Calculated properties

formula & space group & system & functional & average nearest-neighbour interatomic distance [Å] & thickness d from the bottommost to the topmost atom [Å] & avg. interlayer spacing [Å] \\
\hline
rhombohedral Lu2PbCl2 & R-3m & 2D slab, layer count 3 & r2SCAN+D3(BJ) & 2.829 & 24.78 & 9.193 \\